{"compound": "Ni1 Rh1 Sb2", "space_group": "Pnnm, No. 58", "system": "(010) surface plane, slab: large", "method": "BEEF-vdW, on RPBE's structures", "BEEF-vdW carbon adsorption energy E_ads [eV]": 3.59, "CH3 adsorption energy (BEEF-vdW) [eV]": 0.81, "BEEF-vdW adsorption energy of C relative to that of CH3 [eV]": 2.78}
{"compound": "Pt3 Ta1", "space_group": "Pmmn, No. 59", "system": "(001) surface plane, slab: large", "method": "BEEF-vdW, on RPBE's structures", "BEEF-vdW carbon adsorption energy E_ads [eV]": 2.62, "BEEF-vdW oxygen adsorption energy E_ads [eV]": -0.23, "BEEF-vdW adsorption energy difference (C minus O) [eV]": 2.85}
{"compound": "Pt2 Si1", "space_group": "I4/mmm, No. 139", "system": "(101) surface plane", "method": "BEEF-vdW, on RPBE's structures", "BEEF-vdW carbon adsorption energy E_ads [eV]": 4.05, "CH3 adsorption energy (BEEF-vdW) [eV]": 0.70, "BEEF-vdW adsorption energy of C relative to that of CH3 [eV]": 3.35}
{"compound": "Pa1 Pt3", "space_group": "P63/mmc, No. 194", "system": "(0001) surface plane, slab: large", "method": "BEEF-vdW, on RPBE's structures", "BEEF-vdW carbon adsorption energy E_ads [eV]": 2.82, "BEEF-vdW oxygen adsorption energy E_ads [eV]": -1.37, "BEEF-vdW adsorption energy difference (C minus O) [eV]": 4.18}
{"compound": "Pd3 Se2", "space_group": "R32, No. 155", "system": "(10-11) surface plane, slab: large", "method": "BEEF-vdW, on RPBE's structures", "BEEF-vdW carbon adsorption energy E_ads [eV]": 3.26, "CH3 adsorption energy (BEEF-vdW) [eV]": 1.00, "BEEF-vdW adsorption energy of C relative to that of CH3 [eV]": 2.26}
{"compound": "Ni1 P2 W1", "space_group": "P63/mmc, No. 194", "system": "(10-14) surface plane, slab: large", "method": "BEEF-vdW, on RPBE's structures", "BEEF-vdW carbon adsorption energy E_ads [eV]": 1.52, "BEEF-vdW oxygen adsorption energy E_ads [eV]": -0.87, "BEEF-vdW adsorption energy difference (C minus O) [eV]": 2.39}
{"compound": "Ag3 Cd2 In13 Ni6", "space_group": "P3m1, No. 156", "system": "(0001) surface plane, slab: large", "method": "BEEF-vdW, on RPBE's structures", "remark": "relaxed again to a volume 8% larger than its try's", "BEEF-vdW carbon adsorption energy E_ads [eV]": 4.09, "CH3 adsorption energy (BEEF-vdW) [eV]": 0.68, "BEEF-vdW adsorption energy of C relative to that of CH3 [eV]": 3.41}